DFT results

According to r2SCAN+U+rVV10, FeRu2(CO)6Cl6·3H2O (space group #2) has a local magnetic moment on Fe of 3.43 Bohr magnetons.